According to DD-PBE0 on HSE06 geometries, a Sr-on-Hf substitution in monoclinic HfO2 [P2_1/c] (charge -1, spin 1/2, about C1 symmetry, nucleus: Hf with 7 O at 1.97 to 2.30 Å, 2.09 Å from the atom with the most spin) (remark: this charge is never the stable one; the isotropic part lacks core polarization) has an A_iso(¹⁷⁷Hf) of -22.0 MHz and a ¹⁷⁷Hf dipolar HFC A_dip (A∥ = A_iso + 2A_dip) of -1.05 MHz.